DFT results

Within r²SCAN, gallium nitride is found to have a static permittivity of 9.9. When it is measured, the static permittivity is 8.9 (300 K).
TlTbSe2 in R-3m, no. 166 was studied in r2SCAN+rVV10 (remark: without LO-TO splitting), where its top optical phonon equals 166 cm⁻¹.
Within r²SCAN, ZrGe2O6 in P-31m, no. 162 is found to have a rms displacement along one axis at 298 K (Zr) of 0.057 Å, a rms displacement along one axis at 298 K (Ge) of 0.053 Å and a rms displacement along one axis at 298 K (O) of 0.065 Å.
Within r2SCAN+rVV10 and r2SCAN, PS3F in Pc, no. 7 is found to have an elastic constant (C44) of 3.7 GPa, an elastic constant (C55) of 5.8 GPa, an elastic constant (C66) of 2.0 GPa, an elastic constant (C15) of -5.8 GPa, an elastic constant (C25) of -2.8 GPa and an elastic constant (C35) of 3.2 GPa.
NdMgSi2 in I4_1/amd, no. 141 was studied in r²SCAN, where its rms displacement along one axis at 298 K (Nd) equals 0.077 Å, its rms displacement along one axis at 298 K (Mg) equals 0.096 Å and its rms displacement along one axis at 298 K (Si) equals 0.082 Å.
GeNb2O6 in Cc, no. 9 was studied in r²SCAN, where its powder d equals 6.94 pm/V, its largest d with pump and harmonic polarised alike equals 16.2 pm/V and its Miller ratio equals 0.061 pm/V.
Within PBEsol+U, CuSnF6 in P-1, no. 2 is found to have a static permittivity of 5.8.
Within r²SCAN, LiSiBO4 in I-4, no. 82 (absolute temperature 300 K) is found to have a frequency below which heat is carried in 100 nm grains (50%) of 167 cm-1 and a frequency below which heat is carried in 100 nm grains (90%) of 328 cm-1.
TlSrVO4 in P2_12_12_1, no. 19 was studied in r²SCAN, where its electron Frohlich coupling equals 5.57, its hole Frohlich coupling equals 4.79, its hole polaron binding equals 196 meV and its mean longitudinal polar phonon equals 38 meV.
Within r²SCAN, monoclinic Cu6Sn5 (absolute temperature 300 K) (remark: metallic, and in good metals electrons carry most of the heat; the lattice part leaves out scattering by electrons, so may be too high) is found to have an electronic thermal conductivity by Wiedemann Franz at 300 K (PBEsol) of 65 W/(m K), a lattice thermal conductivity (a) of 1.6 W/(m K), a lattice thermal conductivity (b) of 1.5 W/(m K) and a lattice thermal conductivity (c) of 1.5 W/(m K). In experiments on Cu6Sn5 (NiAs type, P63/mmc), the thermal conductivity is 34.1 W/(m K). In experiments on Cu6Sn5 (η, P63/mmc), the thermal conductivity is 34.1 W/(m K) (298 K).
Within r2SCAN and r2SCAN+rVV10, CaIn2Se4 in Cccm is found to have an electronic permittivity of 6.75, an ionic permittivity of 6.99, a refractive index of 2.60, a birefringence of 0.409, a reflectance below the gap of 0.197 and an electronic polarisability of 30.0 Å³ per formula unit.
Ba8Zr3Sb4O24 in I4/mmm, no. 139 (absolute temperature 300 K) was studied in r²SCAN, where its lattice thermal conductivity (a) equals 4.2 W/(m K), its lattice thermal conductivity (b) equals 4.2 W/(m K) and its lattice thermal conductivity (c) equals 3.6 W/(m K).
ScPdPt2 in P4/mmm, no. 123 was studied in PBEsol with spin–orbit coupling, where its plasma energy equals 4.3 eV, its root mean square Fermi speed equals 0.36 ×10⁶ m/s, its coupling weighted logarithmic mean phonon energy equals 14 meV, its coupling weighted root mean square phonon energy equals 16 meV, its lambda times mean square phonon energy equals 77 meV² and its phonon energy below which half of lambda lies equals 14 meV.
Within r²SCAN, Ag2HgSiSe2S2 in C2 (remark: signs depend on the cell's orientation) is found to have a piezoelectric stress coefficient (e14) of -0.16 C/m², a piezoelectric stress coefficient (e16) of 0.24 C/m², a piezoelectric stress coefficient (e21) of -0.01 C/m², a piezoelectric stress coefficient (e22) of -0.22 C/m², a piezoelectric stress coefficient (e23) of -0.41 C/m² and a piezoelectric stress coefficient (e25) of -0.38 C/m².
Electron carriers in strontium hafnate in R-3c, no. 167 was studied in HSE06 with spin–orbit coupling, where its highest power factor over relaxation time (300 K) equals 8.5 ×10¹⁰ W/(m K² s), its highest power factor over relaxation time (600 K) equals 31 ×10¹⁰ W/(m K² s) and its highest power factor over relaxation time (900 K) equals 62 ×10¹⁰ W/(m K² s).
Ba6Co2ON6 in R-3, no. 148 was studied in r²SCAN (remark: has imaginary modes), where its most imaginary phonon frequency equals -61 cm-1 and its highest phonon frequency equals 770 cm-1.